Simulation summary

## monoclinic Ge9C (Cm, no. 8), neutral interstitial Ge (Ge_i), supercell size: 30 atoms, chemical potential limit: Ge-rich
r2SCAN results
formation energy: 1.84 eV

## cubic TaMnCo2 (Fm-3m, no. 225), neutral Co vacancy (V_Co), periodic cell with 32 atoms
r2SCAN results
mean outward shift of the defect site's first shell of neighbours: -0.060 Å
largest shift of a host atom: 0.094 Å

## rhombohedral Fe3Co3Ni (R3m, no. 160)
SevenNet-l3i5 (machine-learned potential) results
volume: 11.0 Å³ per atom

## orthorhombic Y2CuO4 (Cmce, no. 64), (110) surface plane, 7.4 Å thick film
PBEsol results
surface energy: 1.62 J/m²

## K2Cd2STeSe (Cm)
SevenNet-l3i5 (machine-learned potential) results
formation energy: -0.87 eV per atom

## CoPt2Ni4 (R3m), (11-20) surface, 5.2 Å film
r2SCAN results
mean distance to the nearest neighbour: 2.427 Å
distance between the film's outermost nuclei: 4.090 Å
shortest distance between two atoms: 2.342 Å

## tetragonal VOF (P4_12_12, no. 92)
LDA results
density of states within about 0.4 eV of the Fermi level: 0.678 states/eV per atom
spin polarisation near the Fermi level: 99.99 %
largest spin moment on one atom: 2.135 μB

## Ca2MgPt2, slab model of the (100) surface, around 9 angstroms thick, outermost calcium swapped out for strontium
HSE06 results
work function: 2.86 eV

## tetragonal MgLuNO (P4/mmm, no. 123)
PBEsol results
volume: 11.8 Å³ per atom

## PbGeI4 (C2/m), Al substituting for Pb, 16.7% Al
r2SCAN results
calculated widest gap near the Fermi level: 1.358 eV
calculated gap between filled and empty levels: 0.590 eV

## hexagonal YRh4Ga6 (P-6m2, no. 187), Rh-site Cu (Cu_Rh) (9-fold site), 1 of 12 replaced
PBEsol results
density of states within about 0.4 eV of the Fermi level: 0.400 states/eV per atom

## monoclinic Sc4H11F (Cm, no. 8), neutral interstitial O (O_i), 32-atom supercell, elemental reference states
r2SCAN+D3(BJ) results
formation energy: -3.35 eV

## monoclinic MgCu5 (C2/m, no. 12), (100) surface plane, 3.9 Å thick film
WC results
work function: 4.25 eV

## rhombohedral LaNiAl4Ge2 (R-3m, no. 166)
HSE06 results
density of states within about 0.4 eV of the Fermi level: 0.189 states/eV per atom

## tetragonal YScInN3 (P4/nmm, no. 129), (100) surface plane, 9.9 Å thick film
HISS results
ionization energy: 4.40 eV

## hexagonal AuAl (P6_3/mcm, no. 193), (0001) surface plane, 7.1 Å thick film
PBEsol results
surface energy: 1.09 J/m²